Relaxed structures from a DFT study of interstitial H in amorphous In-Zn oxide (In:Zn = 1:3)

They can include metastable forms and reference structures, such as a clean host or a free molecule. Learned potentials proposed many of the starting structures, and made any amorphous part.

A periodic cell (HIn18O81Zn54, charge -1), relaxed in r2SCAN:
154
Lattice="12.3963 0 0 0 12.3963 0 0 0 12.3963" pbc="T T T"
Zn 5.492 2.004 0.198
In 10.025 6.84 0.195
O 1.721 7.268 0.18
O 11.105 8.702 0.194
O 10.371 2.089 0.256
Zn 5.205 11.264 0.45
Zn 7.27 4.445 0.454
O 1.433 0.717 0.577
O 9.079 5.045 0.656
Zn 7.164 8.826 0.734
Zn 3.278 8.291 0.841
Zn 12.348 2.025 1.041
Zn 0.561 5.798 1.024
O 1.221 10.234 1.106
Zn 8.646 2.132 1.156
O 4.661 6.784 1.184
Zn 12.368 11.724 1.308
O 4.677 0.619 1.39
O 5.726 3.695 1.405
O 8.715 8.093 1.506
O 6.526 10.399 1.619
O 12.107 3.84 1.744
In 3.912 4.783 1.755
Zn 2.799 0.801 1.939
In 8.427 11.155 1.884
O 11.379 6.58 2.04
Zn 10.588 9.023 2.051
O 7.878 0.675 2.221
O 10.444 10.96 2.259
In 10.246 4.56 2.352
O 1.977 5.464 2.483
O 12.083 0.72 2.729
O 3.358 8.645 2.728
O 8.592 3.322 2.787
Zn 5.926 0.543 2.858
Zn 1.981 10.067 2.926
O 6.777 6.062 2.979
In 5.231 7.596 3.144
O 2.337 2.363 3.207
Zn 1.024 3.873 3.173
In 6.511 4.032 3.482
O 2.319 11.93 3.463
In 8.343 7.299 3.553
O 4.426 4.421 3.806
In 2.213 7.065 3.816
Zn 10.81 12.11 3.827
Zn 8.403 1.699 3.886
O 10.054 8.538 3.854
O 0.814 8.659 3.916
O 6.466 2.017 4.074
O 9.84 5.651 4.08
O 6.753 8.626 4.058
In 11.542 7.048 4.152
In 1.006 1.082 4.342
O 5.503 11.848 4.441
Zn 3.605 2.88 4.622
O 0.055 3.067 4.771
O 4.014 7.089 4.81
Zn 6.636 10.371 4.824
O 8.489 11.088 4.806
O 9.929 1.135 4.867
O 0.762 6.029 4.996
Zn 3.608 11.8 4.955
O 11.723 10.886 5.249
Zn 8.565 5.021 5.501
In 9.961 9.784 5.54
Zn 5.863 1.029 5.67
O 6.624 4.436 5.67
Zn 4.723 5.404 5.711
O 8.349 6.919 5.748
O 2.92 10.162 5.682
O 3.907 1.318 5.771
Zn 10.814 2.602 5.832
Zn 1.054 4.287 5.876
In 0.919 9.505 5.898
Zn 8.723 0.161 6.156
O 11.485 8.027 6.173
O 3.041 4.185 6.29
O 0.93 0.713 6.356
O 9.337 3.7 6.605
In 3.92 8.576 6.583
O 5.871 9.672 6.611
O 7.307 1.179 6.901
Zn 9.864 7.249 6.943
In 6.998 7.925 6.901
Zn 7.388 3.131 7.025
O 5.113 6.906 7.05
Zn 12.041 11.853 7.011
Zn 0.364 6.745 7.125
O 1.948 7.94 7.146
O 8.925 9.028 7.219
O 10.059 11.819 7.415
H 4.379 0.304 7.534
In 4.18 2.758 7.596
O 0.298 4.874 7.602
O 11.314 2.38 7.763
O 0.912 10.46 7.886
Zn 0.781 1.77 8.012
Zn 10.708 4.233 8.115
Zn 2.263 4.668 8.243
Zn 5.659 10.592 8.319
O 4.418 12.165 8.344
O 9.958 6.09 8.416
Zn 9.118 10.515 8.499
Zn 10.469 0.923 8.7
Zn 2.624 11.135 8.715
O 2.328 2.598 8.756
O 4.287 4.639 8.802
O 3.943 9.558 8.801
O 7.186 3.727 8.945
Zn 5.055 6.422 8.902
O 7.018 7.103 8.877
Zn 1.503 8.668 8.937
O 12.36 7.443 9.068
O 12.276 0.288 9.202
O 7.343 10.361 9.338
Zn 10.552 7.866 9.507
In 8.299 5.577 9.685
O 10.493 9.823 9.715
Zn 12.234 10.776 9.694
O 9.051 0.626 10.023
O 1.766 5.12 10.04
Zn 5.504 3.892 10.12
O 9.791 3.928 10.063
Zn 0.065 5.897 10.136
Zn 7.579 8.535 10.104
Zn 4.312 0.608 10.241
In 8.27 2.511 10.22
O 2.526 12.203 10.408
O 4.187 7.102 10.511
Zn 4.437 9.057 10.612
O 1.225 9.659 10.589
O 9.093 7.365 10.74
Zn 7.509 11.718 10.768
O 4.422 2.447 10.941
In 2.35 3.201 10.868
Zn 0.728 0.683 10.993
O 6.63 5.229 11.149
O 0.384 2.612 11.321
Zn 2.749 6.151 11.346
O 5.782 12.273 11.265
Zn 11.098 3.672 11.539
O 6.279 8.533 11.52
Zn 10.335 10.164 11.629
Zn 10.104 0.427 11.734
O 11.647 5.578 11.807
O 11.677 11.712 11.783
Zn 5.607 6.696 11.862
Zn 2.234 10.956 11.902
O 7.391 2.471 12.079
Zn 0.598 8.786 12.244
O 8.809 11.245 12.162
O 3.873 9.916 12.261
O 2.934 4.485 12.392

A periodic cell (HIn18O81Zn54, charge -1), relaxed in HSE06:
154
Lattice="12.3963 0 0 0 12.3963 0 0 0 12.3963" pbc="T T T"
Zn 5.479 2.041 0.207
O 10.374 2.087 0.244
In 10.024 6.838 0.19
O 1.725 7.274 0.184
O 11.1 8.695 0.203
Zn 5.206 11.296 0.413
Zn 7.268 4.461 0.461
O 1.421 0.731 0.597
O 9.081 5.057 0.674
Zn 7.145 8.844 0.802
Zn 3.289 8.285 0.853
Zn 0.554 5.821 1.038
Zn 12.339 2.028 1.06
O 1.232 10.227 1.107
Zn 8.663 2.168 1.167
O 4.67 6.769 1.198
Zn 0.003 11.729 1.311
O 4.682 0.634 1.383
O 5.719 3.715 1.408
O 8.713 8.062 1.499
O 6.563 10.483 1.568
O 12.073 3.838 1.765
In 3.902 4.785 1.757
In 8.451 11.219 1.784
Zn 2.802 0.802 1.947
O 11.372 6.582 2.053
Zn 10.541 9.015 2.053
O 7.904 0.699 2.22
O 10.413 10.949 2.262
In 10.233 4.589 2.368
O 1.974 5.466 2.483
O 3.352 8.605 2.742
Zn 5.944 0.516 2.85
O 12.082 0.69 2.755
O 8.596 3.344 2.8
Zn 1.991 10.045 2.927
O 6.772 6.041 3.015
O 2.318 2.361 3.207
Zn 1.009 3.874 3.172
In 5.214 7.543 3.163
In 6.481 4.018 3.485
In 8.327 7.301 3.545
O 2.311 11.916 3.455
O 4.407 4.409 3.792
In 2.208 7.049 3.829
Zn 10.799 12.086 3.841
Zn 8.4 1.717 3.893
O 10.043 8.521 3.864
O 0.822 8.644 3.935
O 6.748 8.666 3.882
O 6.46 2.014 4.053
O 9.826 5.673 4.089
In 11.54 7.051 4.149
In 1.016 1.082 4.339
O 5.521 11.824 4.423
Zn 3.591 2.871 4.635
O 0.065 3.066 4.779
O 4.005 7.067 4.822
Zn 6.654 10.344 4.797
O 9.917 1.124 4.868
O 8.501 11.047 4.88
Zn 3.619 11.783 4.931
O 0.75 6.018 4.971
O 11.713 10.842 5.27
Zn 8.526 5.024 5.486
Zn 5.833 1.033 5.65
In 9.962 9.745 5.553
O 3.874 1.273 5.715
O 6.608 4.422 5.663
Zn 4.717 5.386 5.737
O 8.285 6.934 5.734
O 2.929 10.136 5.668
Zn 10.812 2.59 5.826
Zn 1.051 4.293 5.885
In 0.933 9.5 5.896
Zn 8.727 0.143 6.17
O 11.471 7.992 6.164
O 0.887 0.72 6.339
O 3.041 4.178 6.296
O 9.332 3.713 6.582
In 3.921 8.568 6.582
O 5.887 9.635 6.589
O 7.301 1.175 6.859
Zn 9.841 7.202 6.894
Zn 7.379 3.117 7.036
In 7.003 7.918 6.966
Zn 12.037 11.839 7.008
Zn 0.358 6.746 7.125
O 5.112 6.92 7.065
O 1.943 7.946 7.137
O 8.948 8.99 7.242
O 10.065 11.823 7.439
H 4.383 0.324 7.548
In 4.218 2.761 7.619
O 0.302 4.882 7.605
O 11.308 2.392 7.76
O 0.927 10.459 7.881
Zn 0.779 1.769 8.007
Zn 10.688 4.236 8.097
Zn 2.264 4.646 8.254
Zn 5.668 10.589 8.286
O 4.421 12.15 8.329
O 9.93 6.092 8.403
Zn 9.137 10.494 8.495
Zn 10.477 0.931 8.694
Zn 2.644 11.127 8.721
O 2.32 2.604 8.767
O 4.269 4.668 8.84
O 3.97 9.556 8.802
Zn 5.028 6.438 8.918
O 7.007 7.106 8.911
Zn 1.467 8.668 8.924
O 7.218 3.736 8.964
O 12.343 7.437 9.066
O 12.282 0.298 9.211
O 7.353 10.349 9.322
Zn 10.534 7.871 9.477
In 8.3 5.587 9.693
O 10.511 9.824 9.716
Zn 12.247 10.792 9.697
O 9.048 0.683 10.014
Zn 5.511 3.894 10.104
O 9.804 3.957 10.083
O 1.764 5.131 10.05
Zn 0.071 5.905 10.145
Zn 7.577 8.537 10.142
Zn 4.318 0.625 10.216
In 8.294 2.556 10.263
O 2.533 12.198 10.416
O 4.186 7.121 10.54
Zn 4.451 9.063 10.623
O 1.222 9.652 10.587
O 9.103 7.359 10.739
Zn 7.519 11.742 10.719
O 4.419 2.455 10.944
In 2.36 3.224 10.86
Zn 0.752 0.698 11.001
O 6.641 5.234 11.153
O 5.789 12.268 11.22
O 0.41 2.624 11.33
Zn 2.753 6.148 11.357
Zn 11.121 3.681 11.555
O 6.296 8.531 11.563
Zn 10.369 10.164 11.626
Zn 10.134 0.439 11.694
O 11.649 5.594 11.818
O 11.695 11.715 11.785
Zn 5.613 6.7 11.864
Zn 2.24 10.929 11.887
O 7.396 2.488 12.094
O 8.838 11.266 12.101
Zn 0.595 8.787 12.254
O 3.882 9.914 12.271
O 2.953 4.48 12.393

A periodic cell (In18O81Zn54), relaxed in r2SCAN:
153
Lattice="12.3963 0 0 0 12.3963 0 0 0 12.3963" pbc="T T T"
O 2.849 4.489 0.037
Zn 5.505 1.923 0.229
In 10.058 6.809 0.192
O 1.75 7.246 0.184
O 11.106 8.678 0.24
O 10.353 2.057 0.254
Zn 7.255 4.422 0.481
Zn 5.169 11.193 0.512
O 1.374 0.773 0.645
O 9.081 5.022 0.641
Zn 7.16 8.76 0.721
Zn 3.3 8.261 0.865
Zn 0.583 5.767 1.021
Zn 12.283 1.996 1.116
O 1.244 10.222 1.132
Zn 8.646 2.109 1.184
O 4.671 6.748 1.185
Zn 12.378 11.7 1.347
O 4.624 0.57 1.436
O 5.699 3.664 1.422
O 8.708 8.053 1.522
O 6.509 10.318 1.634
O 12.07 3.817 1.762
In 3.89 4.767 1.768
In 8.388 11.118 1.873
Zn 2.757 0.793 1.987
O 11.386 6.541 2.053
Zn 10.538 9.012 2.076
O 7.852 0.643 2.224
O 10.395 10.945 2.292
In 10.219 4.572 2.376
O 1.956 5.443 2.529
O 12.05 0.675 2.785
O 8.58 3.309 2.798
O 3.349 8.601 2.754
Zn 5.903 0.536 2.868
O 6.769 6.033 3.018
Zn 1.983 10.037 2.959
Zn 0.985 3.855 3.199
In 5.208 7.545 3.187
O 2.298 2.347 3.274
In 6.483 4.004 3.507
O 2.3 11.915 3.522
In 8.317 7.306 3.581
O 4.412 4.439 3.825
Zn 8.398 1.673 3.882
In 2.198 7.031 3.879
O 10.033 8.543 3.892
Zn 10.762 12.072 3.863
O 0.813 8.642 3.958
O 6.47 1.988 4.083
O 9.807 5.665 4.098
O 6.714 8.606 4.088
In 11.522 7.053 4.174
In 0.963 1.061 4.392
O 5.48 11.823 4.454
Zn 3.536 2.95 4.673
O 0 3.05 4.794
O 9.883 1.105 4.905
O 3.997 7.068 4.871
Zn 6.614 10.337 4.866
O 8.449 11.071 4.89
Zn 3.614 11.75 4.971
O 0.717 6.018 5.053
O 11.711 10.883 5.296
Zn 8.512 5.037 5.505
In 9.944 9.777 5.601
Zn 5.914 0.956 5.662
O 6.586 4.387 5.713
O 2.91 10.153 5.736
O 3.992 1.403 5.777
Zn 10.758 2.597 5.829
Zn 4.703 5.358 5.77
O 8.29 6.919 5.779
Zn 0.963 4.269 5.932
In 0.905 9.494 5.938
Zn 8.69 0.15 6.215
O 11.458 8.022 6.212
O 2.943 4.106 6.298
O 0.961 0.725 6.419
O 9.328 3.729 6.589
In 3.905 8.577 6.669
O 5.839 9.689 6.67
O 7.267 1.195 6.958
Zn 9.826 7.231 6.961
In 6.955 7.928 6.96
Zn 12.045 11.846 7.048
Zn 7.439 3.14 7.062
O 5.064 6.862 7.115
Zn 0.349 6.718 7.164
O 1.927 7.938 7.184
O 8.886 9.001 7.263
O 10.03 11.768 7.438
In 3.933 2.143 7.711
O 0.251 4.84 7.691
O 11.198 2.334 7.776
O 0.931 10.485 7.922
Zn 0.629 1.768 8.086
Zn 10.681 4.224 8.124
Zn 2.414 4.514 8.182
Zn 5.577 10.835 8.275
O 4.403 0.112 8.413
O 9.939 6.077 8.432
Zn 9.083 10.474 8.549
O 4.485 4.172 8.555
Zn 10.403 0.857 8.727
Zn 2.659 11.27 8.684
O 2.225 2.487 8.821
O 3.953 9.69 8.809
Zn 5.088 6.154 8.878
O 7.006 7.022 8.893
O 7.251 3.635 8.987
Zn 1.462 8.68 8.957
O 12.374 7.389 9.108
O 12.213 0.264 9.252
O 7.274 10.371 9.339
Zn 10.574 7.813 9.542
In 8.315 5.551 9.726
O 10.49 9.784 9.73
Zn 12.228 10.755 9.722
O 1.939 5.063 9.945
Zn 0.161 5.734 10.023
O 9.021 0.581 10.073
Zn 5.556 3.753 10.128
O 9.822 3.94 10.102
Zn 7.544 8.511 10.076
In 8.354 2.497 10.312
Zn 4.309 0.48 10.386
O 4.223 6.982 10.414
Zn 4.458 8.978 10.547
O 2.476 12.184 10.484
O 1.184 9.612 10.625
O 9.081 7.357 10.761
Zn 7.484 11.673 10.798
In 2.348 3.155 10.928
O 4.398 2.4 10.979
Zn 0.696 0.66 11.056
O 6.606 5.159 11.141
O 0.372 2.605 11.27
Zn 2.747 6.146 11.337
O 5.82 12.305 11.423
O 6.263 8.471 11.508
Zn 11.131 3.675 11.58
Zn 10.338 10.115 11.641
Zn 10.096 0.367 11.773
O 11.722 5.575 11.755
Zn 5.596 6.641 11.849
O 11.675 11.673 11.834
Zn 2.232 10.852 11.883
O 7.385 2.465 12.116
O 3.889 9.839 12.222
O 8.801 11.182 12.171
Zn 0.592 8.742 12.29
